Calculated properties

When Li2CdSiS2Te2 (Fmm2) is calculated with HISS, the calculated band gap is 2.0 eV.